First-principles data

formula & theory & remark & result \\
\hline
single C atom adsorbed on a suspended 2H-WSe$_2$ monolayer & rev-vdW-DF2 & the same atoms are lower as another defect; not checked against measurements & formation energy when neutral (from graphite) 5.96 eV \\
gold atom replacing sulfur in a free-standing 2H-MoS$_2$ monolayer & r²SCAN+rVV10 & not checked against measurements & formation energy when neutral (from fcc Au and α-S) 3.55 eV \\
iridium atom replacing molybdenum in a free-standing 2H-MoSe$_2$ monolayer & DFT-HSE06 & a hybrid suits the metal reservoir poorly; not checked against measurements & formation energy when neutral (from fcc Ir and bcc Mo) 3.23 eV \\
free-standing single layer of 1T-SnS$_2$ with one adsorbed chlorine atom & DFT-HSE06 & not checked against measurements & formation energy when neutral (from Cl2 gas) 0.82 eV \\
single Co atom adsorbed on a suspended 2H-WS$_2$ monolayer & DFT-HSE06 & a hybrid suits the metal reservoir poorly; not checked against measurements & formation energy when neutral (from hcp Co) 2.47 eV \\
Ti_Pt defect in a free-standing 1T-PtSe$_2$ monolayer & rev-vdW-DF2 & a lower bound, as the guest's own compounds aren't counted; not checked against measurements & formation energy when neutral (Pt-rich, with Ti from hcp Ti) -1.85 eV; formation energy when neutral (Se-rich, with Ti from hcp Ti) -2.73 eV \\
Ni on Mo's site in free-standing monolayer 2H-MoTe2 & r²SCAN+rVV10 & a lower bound, as the guest's own compounds aren't counted; not checked against measurements & formation energy when neutral (Mo-rich, with Ni from fcc Ni) 2.27 eV; formation energy when neutral (Te-rich, with Ni from fcc Ni) 1.61 eV \\